Simulation summary

DFT (PBEsol) run on rhombohedral Ge₃Si₄ [No. 166], neutral vacant silicon site (VSi) (site 4 of 4), 42-atom cell, Si-rich (remark: doubtful) finished: formation energy E_f = 2.52 eV
LAK run on tetragonal SrBe₂P₂ [No. 139] finished: CBM effective mass = 0.58 m0
r2SCAN meta-GGA run on hexagonal CaPt₃B [No. 187], neutral antisite platinum on the boron sublattice (PtB), 30-atom cell finished: average outward displacement of the defect's nearest neighbors = 0.402 Å, largest displacement of a host atom = 0.506 Å
DFT (PBEsol) run on tetragonal Li₂PbGeSe₄(100) slab [No. 121], 10.3 Å film finished: E_vac − E_VBM = 5.77 eV
r2SCAN meta-GGA run on tetragonal Rb₃NiO₂(100) slab [No. 136], 12.5 Å film finished: surface energy = 0.45 J m⁻²
HSE06 hybrid DFT run on tetragonal Ga₅PAs₂Sb₂(100) slab [No. 119], 6.2 Å film finished: surface energy = 0.64 J m⁻²
WC run on orthorhombic TiMo(010) slab [No. 59], 7.9 Å film finished: vacuum work function = 2.96 eV
r2SCAN meta-GGA run on MgBeSe2 [P3m1], (11-20) surface, 5.8 Å film finished: surface energy = 0.39 J m⁻²